DFT results

[GGA-PBEsol] α-cristobalite SiO2(101) with 4.9 single silanols per nm², band of the torsion of OH bonded to Mo (one mode per cell) at the reacting site after the step O-MoCl4* + H2O + H2O → O-MoCl3(OH)* + HCl + H2O (earlier: MoCl5 binds at O-H and loses Cl as HCl), 1.6 nm² cell (remark: such values missed their lab check in r2SCAN+rVV10; the product may have lower forms): harmonic wavenumber = 549 cm-1
[r²SCAN] amorphous InGaO_x (In/Ga = 3/1), Ga atom (bonded to 4 O; 3.69 Å from the defect) at an O vacancy (charge +2; the missing O was bonded to 2 In and 1 Ga; nearest metals In at 2.1 Å, Ga at 2.4 Å, In at 2.8 Å, In at 3.1 Å and In at 3.5 Å) (remark: not checked against measurements; a learned potential made the glass; includes a lasting rearrangement of the glass; without the cell's charged background, about 0.2 eV higher per unit of positive charge; with the core hole its sign may differ): initial-state Ga 1s binding-energy shift (relative to its element's mean in the defect-free film) = 0.11 eV, initial-state Ga 1s binding-energy shift (relative to the same atom without the defect) = 0.20 eV
[rev-vdW-DF2] CH₃NHCHCH₂ adsorbed on the Co(0001) surface (remark: this method missed its lab check): adsorption energy (negative if bound) = -1.51 eV, formation energy (against CH4(g), NH3(g) and H2(g)) = 2.09 eV
[PBE0-D3(BJ)//ωB97X-D3(BJ)] removal of one bromine atom from an isolated ReBr₄ molecule to leave ReBr₃ (remark: not checked against measurements): bond dissociation energy at 0 K = 2.76 eV
[r2SCAN+rVV10//rev-vdW-DF2] reaction Ti(CH3NCH2)(N(CH3)2)3* → Ti(N(CH3)2)3* + CH3NCH2* on Al-terminated Al3Ti(110) (remark: this method puts whole depositions too far uphill): reaction energy (each species adsorbed separately) = -0.64 eV
[one-shot HSE06 on r2SCAN+rVV10 orbitals and geometries] free-standing (110) slab of polar orthorhombic (Pca21) ZrO₂ with 8 cation layers, polar along c, each face carrying 3 HCl per 37 Å² surface cell (remark: this method missed its lab check; sensitive to the arrangement of H; the k-mesh can miss a band edge): ionisation energy (from the bulk band edge, mean of both faces) = 9.41 eV
[ωB97M-V//ωB97X-D3(BJ)] gas-phase dissociative ionization e⁻ + AlH(NMe2)2 → AlH(NMe2)⁺ + NMe2 + 2 e⁻ (remark: not checked against measurements): thermochemical threshold energy at 0 K = 10.52 eV
[HSE06 on r2SCAN geometries] amorphous indium gallium zinc oxide with an atomic ratio of In:Ga:Zn = 2:1:1, O atom (bonded to 1 In and 2 Ga; 3.08 Å from the defect) at an O vacancy (charge 0; the missing O was bonded to 2 In and 2 Zn; nearest metals In at 1.3 Å, In at 1.8 Å, Zn at 2.3 Å, Zn at 2.7 Å and Ga at 3.5 Å) (remark: such values missed their lab check; a learned potential made the glass; includes a lasting rearrangement of the glass): quadrupole coupling C_Q of ¹⁷O = 5.03 MHz